We ran r²SCAN on CaRh₆SiSb₃ (No. 187) and found that its volume is 17.1 Å³ per atom.
When Co₈Rh₁₅ZrS₃₂ (cobalt rhodium zirconium sulfide) (No. 8) is calculated with r²SCAN, the E_f is -0.67 eV per atom.